First-principles data

Q: What does r2SCAN+rVV10 with HSE06 band edges give for the tetragonal Ga2AsP(100) [zincblende (110)]/rhombohedral KYS2(10-14) interface?
A: The valence offset (film less substrate) is 1.37 eV and the conduction offset (film less substrate) is -0.118 eV.

Task: estimate the r2SCAN+rVV10 result for a (11-20) slab of ZnGaPS (R3m).
Answer: surface energy 0.87 J/m2

Task: estimate the r2SCAN+rVV10 with HSE06 band edges result for hexagonal AlB2(10-11)/tetragonal Cu2HgSiTe4(001), coincidence cell 2 (remark: this method failed a lab check: a barrier's change between two metals on one substrate).
Answer: electron barrier 0.132 eV and hole barrier 0.562 eV

Task: estimate the r2SCAN+rVV10 with HSE06 band edges result for I-42d AgInTe2(110) on Fd-3m C(100).
Answer: valence offset (film less substrate) 0.560 eV and conduction offset (film less substrate) -3.95 eV

Task: estimate the r2SCAN+rVV10 with HSE06 band edges result for the tetragonal HfO2(100)/orthorhombic YF3(010) interface.
Answer: valence offset (film less substrate) 2.42 eV and conduction offset (film less substrate) -1.59 eV

Q: What does r2SCAN give for HfGe2 on InGaP2(001)?
A: The interface energy is -0.0749 J/m².

Task: estimate the r2SCAN+rVV10 with HSE06 band edges result for Ibam Ba2ZnAs2(110) on P-3m1 La2O3(0001).
Answer: valence offset (film less substrate) 3.47 eV and conduction offset (film less substrate) -0.683 eV

Task: estimate the r2SCAN+rVV10 with HSE06 band edges result for Fm-3m Rb2S(111) on P3121 AlAsO4(0001).
Answer: valence offset (film less substrate) 3.01 eV and conduction offset (film less substrate) -0.257 eV

Task: estimate the r2SCAN+rVV10 with HSE06 band edges result for the trigonal La2O3(0001)/cubic ZnS(111)B interface, coincidence cell 2.
Answer: valence offset (film less substrate) -0.802 eV and conduction offset (film less substrate) 1.07 eV

Q: What does r2SCAN+rVV10 with HSE06 band edges give for the hexagonal CdS(10-10)/tetragonal BaHBr(101) interface?
A: The valence offset (film less substrate) is 0.555 eV and the conduction offset (film less substrate) is -1.33 eV.

Q: What does r2SCAN+rVV10 give for rhombohedral ZnSnF6(01-12) on an orthorhombic LiB3O5(210) substrate?
A: The work of separation is 0.566 J/m², the shortest distance across is 1.53 Å and the interface dipole is 0.659 eV.

Q: What does r2SCAN give for CaPtGa (P213)?
A: The shear modulus is 10 GPa and the Young's modulus is 28 GPa.

Q: What does r2SCAN+rVV10 give for a (312) slab of Cu3GeTe4 (I-42m)?
A: The surface energy is 0.62 J/m2.

Q: What does r2SCAN+rVV10 with HSE06 band edges give for Immm V3B4(001) on R-3m RbLuS2(0001), fit 3 (remark: this method failed a lab check: a barrier's change between two metals on one substrate)?
A: The electron barrier is 2.99 eV and the hole barrier is 0.241 eV.

Task: estimate the HSE06 with spin–orbit coupling result for the CdSe/Mg0.4375Hg0.5625Se interface on a (001) CdSe substrate.
Answer: electron barrier from the first layer into the second -0.208 eV, hole barrier from the first layer into the second -0.0514 eV, calculated first layer's gap 1.39 eV and calculated second layer's gap 1.13 eV

Task: estimate the r2SCAN+rVV10 result for R-3m TlSbTe2(0001) on Fd-3m Si(111).
Answer: shortest distance across 2.57 Å